Simulation summary

At the LAK on r²SCAN geometries level, an O atom (bonded to 1 Ga and 3 Zn at 1.87 to 2.18 Å) in amorphous In-Ga-Zn-O (In:Ga:Zn = 2:1:2) (no defects, quench #7) (remark: such values missed their lab check; a learned potential made the glass) shows a quadrupole coupling C_Q of ¹⁷O of 3.23 MHz.